First-principles data

With HSE06+rVV10 on r2SCAN+rVV10 geometries, we obtain for one Sn atom on unsupported monolayer 1H-MoS2 with a 21.8° tilt boundary of pentagon-heptagon pairs, Mo-Mo bonded (adatom at its adsorption site, supercell with 120 sheet atoms) (remark: the cell has a second, opposite boundary) a HOMO level, with the atom-side vacuum level as zero of -5.65 eV and an E_LUMO − E_vac (atom side) of -4.95 eV.
Calculations on the reaction Ru(Cp)* → Ru* + (Cp)* on Ru(10-11) with RPBE//rev-vdW-DF2 (remark: this method puts whole depositions too far uphill) yield a reaction energy with each species adsorbed separately of 0.50 eV.
Calculations on the extrinsic stacking fault on (111) in GaAs in F-43m with r2SCAN yield a dilatation normal to the fault plane of 0.031 Å and a fault-induced potential step ΔV (electron potential energy), crossing towards the cation face of -0.001 eV.
With rev-vdW-DF2//r2SCAN+rVV10, we obtain for WCl6 adsorbed on the hydroxylated (0001) surface of α-Al2O3, with 15.3 bridging OH groups per nm² (molecularly adsorbed at 0.73 per nm²) (remark: not checked against measurements; the gap nearly closes, so it's sensitive to the cell and method) a ΔE_ads (negative means binding) of -0.50 eV.
Calculations on a substrate-free layer, 1.31 nm thick, parallel to the (100) plane of CoSi in P2_13, #198 (24 atomic planes, Co/Si-terminated top and bottom, each cut 0.87 Å above the next Co/Si plane, 300 K, J ∥ lower-σ in-plane <100> axis) with PBEsol on rescaled r2SCAN geometries (remark: not checked against measurements; functionals differ widely on its moments) yield a ballistic electrical conductance per unit transverse length of 4.10 G₀/nm, a ballistic electrical conductance divided by cross-section area of 0.241 ×10¹⁵ S/m², a ballistic conductance per unit area relative to bulk of 3.19 and a conductivity relative to bulk at the same constant relaxation time of 2.80.
Calculations on the first TS of the aqueous In(OH)2(H2O)-PH2 + HBr reaction (In-P bond breaking, cluster model of InP) (3 further explicit waters, etchant at 1 mol/L, its parts already together, a path on which the metal first binds the new group; at this point: In-Br forms) with ωB97M-V/SMD//B3LYP-D4 yield a Wiberg bond index (WBI) for the In-P bond to the departing group of 0.96, a q_IAO(central In) of 1.28 e, a q_IAO(leaving P) of -0.21 e and a Wiberg bond order (WBO) of the forming indium–bromine bond of 0.26.
With rev-vdW-DF2, we obtain for the elementary step (CH3)3CN* → CH3C(CH3)N* + CH3* over the Si termination of hexagonal MoSi2(10-11) a transition-state C–C bond length for the bond being broken of 2.13 Å, an absolute value of the transition-state imaginary frequency, frozen slab of 425 cm-1, a transition-state net Bader charge of the adsorbate of -1.24 e and a zero-point energy contribution to the forward activation barrier of -0.12 eV.
Calculations on the reaction RuO4 → RuO4* (in which the surface's Si-N bond parts) at a full inhibitor layer of butyltrihydroxysilane (bound by Si(nBu)(OH)3 + NH2* → SiC4H11O3* + NH3; 3.4 per nm²) on a-Si3N4 surface bearing 4.3 NH2 groups and 4.3 NH groups per nm² (1.16 nm² surface unit cell, gas-phase pressure of 10 Pa) with transition-state theory on r2SCAN+rVV10 (remark: not checked against measurements; a structure isn't fully relaxed; from a constrained structure, not a true saddle; its edge-sharing tetrahedra may be unusually reactive; its electronic state is in doubt; one patch of a glass that a learned potential made; the slab has a lower form; with estimated vibrations) yield a log10 of the forward prefactor in s⁻¹ at 250 °C, with the adsorbed state as the initial state of 12.8 and a log10 of the first-order rate constant for reaction of the adsorbed species, in s⁻¹, at 250 °C of -15.9.
Calculations on the gas-phase oxidative addition Pt(acac)2 + NH3 → PtH(acac)2(NH2) (acac: acetylacetonate) with transition-state theory with Eckart tunneling on PBE0-D3(BJ)//ωB97X-D3(BJ) (remark: the same calculation in ωB97M-V missed its lab check on rates; may be far slower at low pressure) yield a log10(k∞/cm³ molecule⁻¹ s⁻¹) at 100 °C of -35.6, a log10(k∞/cm³ molecule⁻¹ s⁻¹) at 200 °C of -30.8, a log10(k∞/cm³ molecule⁻¹ s⁻¹) at 300 °C of -27.6 and a log10(k∞/cm³ molecule⁻¹ s⁻¹) at 400 °C of -25.3.
Calculations on the gas-phase ion-pair formation e⁻ + TiCl(OEt) → TiCl⁻ + OEt⁺ (rearranged) + e⁻ with CCSD(T)//ωB97X-D3(BJ) (remark: not checked against measurements) yield a thermochemical threshold at 0 K of 10.15 eV.
With HSE06 on r2SCAN geometries, we obtain for an O atom (neighbours In at 2.12 Å (which has 5 O), In at 2.19 Å (5 O), In at 2.27 Å (5 O), In at 2.45 Å (6 O); 3.26 Å from the defect) at an O vacancy (charge +1; the missing O was bonded to 4 In; nearest metals In at 2.1 Å, In at 2.2 Å, In at 2.3 Å, In at 2.7 Å and Ga at 3.6 Å) in a-InGaO (In:Ga = 2:1) (remark: not checked against measurements; a learned potential made the glass; this form is never the stable one in HSE06) a Fermi contact coupling A_iso of ¹⁷O of -58.5 MHz, a principal ¹⁷O hyperfine coupling constant of smallest magnitude of -43.9 MHz, an intermediate-magnitude principal component of the oxygen-17 hyperfine interaction of -44.4 MHz and a largest-magnitude principal value of the ¹⁷O hyperfine tensor of -87.2 MHz.
With r2SCAN+rVV10, we obtain for monolayer PtSe2 on a polar monolayer of CuInP2Se6 (√3×√3 on 1×1 cells, rotated by 30°, the polar layer strained to fit, the polar layer's dipole towards PtSe2, which lies on its side with the Cu) (remark: not checked against measurements) a valence band maximum relative to the vacuum above (at Γ in the supercell's folded zone) of -5.843 eV, a contribution of layer 1 from the bottom to the valence band maximum of 96 %, a contribution of layer 2 from the bottom to the valence band maximum of 4 %, a conduction band minimum relative to the vacuum above (at 0.71 of the way from Γ to K in the supercell's folded zone) of -4.385 eV, a CBM weight on layer 1 from the bottom of 6 % and a CBM weight on layer 2 from the bottom of 94 %.
Calculations on the gas-phase DEA reaction e⁻ + SCl → S + Cl⁻ with CCSD(T)//ωB97X-D3(BJ) (remark: not checked against measurements) yield a thermochemical threshold at 0 K of -0.72 eV.
Calculations on an In atom (bonded to 6 O at 2.06 to 2.40 Å) in In2O3 in the amorphous state (melt-quench model no. 2, without defects) with HSE06 on r2SCAN geometries (remark: such values missed their lab check, which had only other elements; a learned potential made the glass) yield a QCC C_Q for In-115 of -103 MHz.
With r2SCAN+rVV10, we obtain for the surface formed by adsorbing HBr on bare rutile TiO2(110) at an areal density of 5.2 nm⁻² (lateral cell area of 1.15 nm²) (remark: sensitive to the slab's thickness) an average Bader charge on added H atoms coordinated to 1 O of 0.61 e and a mean bonded H-O interatomic distance, added H attached to 1 O of 0.978 Å.
Calculations on an O atom (bonded to 1 In, 2 Ga and 1 Zn; 2.83 Å from the defect) at an O vacancy holding one H (charge -1; as H on metal; the missing O was bonded to 2 In and 1 Ga; nearest metals Zn at 1.5 Å, In at 1.9 Å, Zn at 2.1 Å, Zn at 2.6 Å and Ga at 3.0 Å) in amorphous phase of InGaZnO4 (270 K/ps quench) with r2SCAN (remark: such values missed their lab check; a learned potential made the glass; metals trap two of the electrons, and in HSE06 such forms are almost never as stable as charge +1; includes a lasting rearrangement of the glass) yield a ¹⁷O quadrupolar coupling constant C_Q of -3.10 MHz and a η (EFG) of 0.49.
With ωB97M-V/SMD//B3LYP-D4, we obtain for aqueous Si-N scission with F⁻ as the etching species (Si(NH2)3-N(CH3)SiH3 cluster for SiCN) (microsolvated by 3 extra waters, 1 mol/L etchant, associative route) (remark: this method missed its lab check; the change with temperature is unreliable; ωB97M-V's Si-N barriers are far below those from measured etch rates) a Gibbs free energy barrier at 80 °C (largest rise from the reactants or any preceding minimum) of 92.1 kJ/mol and a log10 of the per-bond transition state theory rate in s⁻¹ at 80 °C in 1 M etchant of -0.8.
Calculations on Rh adatom on free-standing 1L 1H-WS2 with a V_W + 3V_S defect complex of adjacent sites, cut from the upper face with rev-vdW-DF2 on r2SCAN+rVV10 geometries (remark: the same calculation in r2SCAN+rVV10 missed its lab check) yield an E_bind at the most favourable binding site, free-atom reference, positive when bound of 7.07 eV, an energy of the transition state for crossing the sheet, with the free atom as zero of -6.05 eV, a ΔE_min (ref. adatom on pristine sheet) of -4.08 eV and a ΔETS for passing through the sheet (ref. adatom on pristine sheet) of -3.06 eV.
Calculations on a Zn atom (bonded to 5 O; 3.24 Å from the defect) at an O vacancy (charge 0; the missing O was bonded to 1 In, 1 Ga and 1 Zn; nearest metals Zn at 1.5 Å, Ga at 1.6 Å, In at 2.5 Å, Ga at 3.1 Å and Ga at 3.1 Å) in a-In–Ga–Zn–O with cation ratio In:Ga:Zn = 1:3:2 with r2SCAN (remark: such values missed their lab check; a learned potential made the glass; the sign means little, as η is near 1) yield a ⁶⁷Zn C_Q of -19.8 MHz and a η (EFG) of 0.92.
Calculations on the reaction of MoO2Cl2 with HCOOH to form MoO2(HCOO)Cl and HCl in the gas phase with PBE0-D3(BJ)//ωB97X-D3(BJ) (remark: the same calculation in ωB97M-V missed its lab check on activation energies; the saddle lies below the separated products) yield an enthalpic barrier at 298 K from infinitely separated reactants along the singlet reaction path of 22.3 kJ/mol.
Calculations on an antiparallel bilayer of MoSe2 on WSe2 midway between AbA BaB and AbA CbC stacking (site order bottom to top, uppercase = anion, coherently strained layers) with rev-vdW-DF2 in Quantum ESPRESSO on VASP's geometries (remark: not checked against measurements; sensitive to the choice of valence shells) yield an energy relative to AbA BaB stacking of 22.07 meV per unit cell.
Calculations on Mg/h-BN (one Mg atom, pristine unsupported monolayer) with HSE06+rVV10 on r2SCAN+rVV10 geometries (remark: the same calculation in r2SCAN+rVV10 missed its lab check) yield an E_bind at the most favourable binding site, free-atom reference, positive when bound of 0.16 eV and an energy of the transition state for crossing the sheet, with the free atom as zero of 6.81 eV.
Calculations on a two-atom system of uncharged As and Bi in free space (pair energy minus the sum of the isolated-atom energies, lowest state found) with scalar-relativistic PBE0 (remark: not checked against measurements) yield an energy relative to the separated atoms at R = 0.8 Å of 619.3 eV, an energy relative to the separated atoms at R = 0.9 Å of 380.6 eV and an energy relative to the separated atoms at R = 1 Å of 236.9 eV.
With one-shot HSE06 on r2SCAN+rVV10 orbitals and geometries, we obtain for an unsupported MgO(100) film (NaCl structure, Fm-3m, 8 cation layers) (2×2 slab, coverage of 1 NH3 per 35 Å² on each face) (remark: not checked against measurements) a surface energy (mean of both faces, relative to the crystal and free NH3 at 0 K) of 0.8 J/m^2, an energy relative to the bulk rock salt (Fm-3m) phase and free NH3 at 0 K of 110.8 meV per cation and a reaction energy per NH3 taken up by the bare film (negative if exothermic) of -0.372 eV.